At1 Cd2 Sb1 (I-42d, tetragonal)
functional: r2SCAN+rVV10
distance to the convex hull: 40 meV atom⁻¹
crystal density: 6.03 g/cm³
formation energy with SOC: -0.161 eV per atom

La2 Mg1 S5 Zn1 (Cmc2$_{1}$, orthorhombic)
functional: r²SCAN
elastic stiffness constant C$_{11}$: 153 GPa
elastic stiffness constant C$_{12}$: 48.0 GPa
elastic stiffness constant C$_{13}$: 50.4 GPa
elastic stiffness constant C$_{22}$: 121 GPa
elastic stiffness constant C$_{23}$: 50.8 GPa
elastic stiffness constant C$_{33}$: 119 GPa

Co1 F12 Sb2 (P-1, triclinic)
functional: r2SCAN+U+rVV10
electron effective mass parallel to the layers: 0.75 m0
DOS effective mass m$_{d}$* of the conduction band: 0.75 m0
CB effective density of states at 300 K: 1.6e+19 cm^-3
separation between the lowest conduction band and the next one of the same spin: 0.32 eV
in-plane hole effective mass: 39 m0
density of states effective mass of holes: 23 m0

F6 Li1 Np1 (C2/m, monoclinic)
functional: r2SCAN+U
V/N: 15.4 Å³/atom

Mn2Hg5 (P4/mbm)
functional: r²SCAN
reflectance at a wavelength of 450 nm: 68 %
reflectance at a wavelength of 550 nm: 69 %
reflectance at a wavelength of 633 nm: 68 %
reflectance at a wavelength of 650 nm: 67 %

Ni1 Pd1 Ta1 (Cmcm, orthorhombic)
functional: r²SCAN
Fermi-level DOS projected onto Ta 5d orbitals (per eV per Ta atom): 0.86
Fermi-level DOS projected onto Ni 3d orbitals (per eV per Ni atom): 0.49
Fermi-level DOS projected onto Pd 4d orbitals (per eV per Pd atom): 0.21

K2CoP4O12 (Cc)
functional: r2SCAN+U
μ$_{0M}$: 0.13 T

Sr2CaPd (Pnma)
functional: r²SCAN
magnitude of the Ca quadrupole coupling constant: 2.93 MHz
Ca NQR frequency ν$_{NQR}$ (highest line): 0.626 MHz
EFG tensor eigenvalue V$_{zz}$ for Pd: -4.13 ×10²¹ V/m²
η$_{Q}$(Pd): 0.94
magnitude of the Pd quadrupole coupling constant: 66.0 MHz
Pd NQR frequency ν$_{NQR}$ (highest line): 17.6 MHz

Mn1 O6 Ra2 W1 (Fm-3m, cubic)
functional: r2SCAN+U
distance to the convex hull: 0.0 meV atom⁻¹
crystal density: 9.02 g/cm³

La1 Rh1 (Cmcm, orthorhombic)
functional: r²SCAN
NN Rh–Rh separation: 2.90 Å
first-neighbor distance r(La–Rh): 2.92 Å

Mn1 Zr8 (I4/mmm, tetragonal)
functional: r²SCAN
average QTAIM charge of Zr: 0.14 e
average QTAIM charge of Mn: -0.91 e

Ca1 Ge2 Zn3 (C2/m, monoclinic)
functional: r²SCAN
unscreened Drude plasma frequency ħω_p: 3.05 eV
unscreened plasma energy (minimum over polarisation directions): 1.79 eV
ħω of the lowest plasmon: 14.04 eV
absorptance averaged over the solar spectrum in the opaque limit: 44 %
visible transmittance T$_{vis}$ at a film thickness of 10 nm: 15 %
spectral width of the hyperbolic regime: 0.15 eV

LiInThBr6 (P-31c)
functional: r²SCAN
r2SCAN band gap without spin-orbit coupling: 2.94 eV

Cu6 F11 Mg1 O1 (P1, triclinic)
functional: HSE06
calculated band-gap energy: 0.00 eV

Ag1 Ga1 (R-3m, rhombohedral)
functional: r²SCAN
silver 4d occupation number per atom: 9.8
occupied Ag 4d band center relative to the Fermi level: -5.04 eV
gallium 4s occupation number per atom: 1.2
occupied Ga 4s band center relative to the Fermi level: -5.68 eV
gallium 4p occupation number per atom: 2.0
occupied Ga 4p band center relative to the Fermi level: -4.30 eV

Co5 Fe2 Hf2 (Fmmm, orthorhombic)
functional: r²SCAN
V/N: 13.1 Å³/atom